First-principles data

According to r2SCAN+rVV10, the etch step (*O)SiF3 + *Si-F → *O-*Si + SiF4(g), where the two that stay were already bonded before the step (SiF4 leaving, with a neighbour's F; once the site has reacted with 1 HF) on amorphous SiO2 with 4.1 F per nm² (at the Si that starts bonded to F at 1.56, F at 1.57, F at 1.57 and O at 1.61 Å, whose 1.61 Å bond breaks, 1.45 nm² cell) (remark: one patch of a glass that a learned potential made; one site of one small amorphous model; the saddle covers only part of the step; the saddle may be that of another motion; the surface is metastable, as it has a lower form) has a Δμ<sub>z</sub> per cell (TS − initial surface, z pointing out of the surface) of 0.44 e Å.
At the r2SCAN+rVV10 level, the reaction GeCl4(g) → GeCl3* + Cl* (dissociative adsorption; GeCl3 goes to the Si rest atom and Cl to the Si adatom) at an adatom and the nearest rest atom (bare Si and bare Si) on Si(111)-(2×2) with adatoms, clean (simulation cell of area 1.54 nm²) shows an outward dipole of the supercell after the reaction and removal of any gaseous by-product, minus that of the pre-reaction surface of -0.37 e Å.
According to r2SCAN+rVV10, the etch step (*Ge)GeH3 → *GeH + GeH2(g) (GeH2 leaving) on Ge(111), with one H on each top Ge atom (1.25 nm² cell) (remark: the saddle covers only part of the step) has a Δμ<sub>z</sub> per cell (TS − initial surface, z pointing out of the surface) of -0.13 e Å and a Hirshfeld charge of the reacting H in the TS of -0.05 e.